DFT results

the reaction TaBr5* + SiI3* → TaBr4* + SiBrI3* on Si-terminated TaSi2(10-12) was studied in harmonic transition-state theory on RPBE//rev-vdW-DF2 (remark: the barrier may be far too high, as the path may not begin at the reactant's lowest pose; only an estimate, as no saddle converged), where its log10 of the forward rate constant in s⁻¹ (200 °C, per site at unit coverages) equals -0.1, its log10 of the forward rate constant in s⁻¹ (300 °C, per site at unit coverages) equals 2.2, its log10 of the forward rate constant in s⁻¹ (400 °C, per site at unit coverages) equals 3.8 and its log10 of the backward rate constant in s⁻¹ (300 °C, per site at unit coverages) equals 4.5.